Simulation summary

Bi8CuAl7B16O48 (100) surface (space group P1)
functional: DFT (r2SCAN)
surface energy σ: 0.94 J m⁻²